Calculated properties

## Ag2Co2Ge2O7 (space group Ama2)
PBE+U results
magnetic moment: 0.00 μ_B/atom

## manganese lead oxide (MnPbO4) (space group Cmmm)
mBJ results
magnetic moment: 0.50 μ_B/atom

## barium iron fluoride (BaFeF4) (space group Cmc21)
PBE+U results
magnetic moment: 0.00 μ_B/atom

## calcium manganese iridium oxide (Ca3MnIrO6) (space group R-3c)
DFT (r2SCAN) results
magnetic moment: 0.36 μ_B/atom

## tetramanganese nitride (space group Pm-3m), biaxially strained by +1.2% in the (111) plane
DFT (PBEsol) results
magnetic moment: 0.30 μ_B/atom
observed: unstrained Mn4N (Pm-3m): saturation moment per atom 0.2 μB (0 K)

## cadmium chromium germanide (Cd2CrGe2) (space group Imm2), using the Hg2CrGe2 cell parameters
DFT (PBE) results
magnetic moment: 0.74 μ_B/atom

## Ba2MnVO6 (space group Fm-3m)
PBE+U results
magnetic moment: 0.40 μ_B/atom

## LaFeO3 (space group Pm-3m), on the lattice of LaAlO3
DFT (r2SCAN) results
magnetic moment: 0.70 μ_B/atom
observed: unstrained LaFeO3 (orthorhombic perovskite, Pnma): saturation moment per atom 0.0088 μB (single crystal, in a saturating field, weak ferromagnetic moment of canted antiferromagnet)

## IrRhCo2 intermetallic (space group R-3m)
RPBE results
magnetic moment: 0.97 μ_B/atom

## cobalt nickel oxide (CoNi3O4) (space group P2/m)
DFT (PBEsol) results
magnetic moment: 0.12 μ_B/atom

## Pb2HfRuO6 (space group P4/mmm), at 5 GPa
LAK results
magnetic moment: 0.20 μ_B/atom

## sodium ruthenium silicide (NaRu3Si2) (space group P6/mmm)
DFT (PBEsol) results
magnetic moment: 0.24 μ_B/atom